Simulation summary

Q: What does DFT-HSE06 give for the C-Ca pair (C$_\text{O}$–Ca$_\text{Zr}$) in monoclinic zirconium oxide (P2$_1$/c) (charge -1, spin 1/2, on the O site with 3 Zr at a mean 2.09 Å, about C1 symmetry, nucleus: Zr with 7 O at 2.05 to 2.27 Å, 3.13 Å from the atom with the most spin)?
A: The quadrupole coupling eQVzz/h of ⁹¹Zr is -23.7 MHz, the field-gradient asymmetry η is 0.88, the net spin on the atom (in its Voronoi cell) is 0.012 electrons, the net s spin on the atom (in its PAW sphere) is 0.004 electrons, the net p spin on the atom (in its PAW sphere) is 0.001 electrons and the net d spin on the atom (in its PAW sphere) is 0.008 electrons.